First-principles data

Task: estimate the SevenNet-l3i5 (machine-learned potential) result for SnIrF6 (R-3).
Answer: Hill shear modulus 8.55 GPa, E_Hill 21.09 GPa, C11 20.90 GPa, C12 1.58 GPa, C13 14.55 GPa and C33 37.41 GPa

Q: What does WC give for LaLuMn2Al6 (Fm-3m)?
A: The electronic density of states near the Fermi level (within about 0.2 eV) is 0.375 states/eV per atom.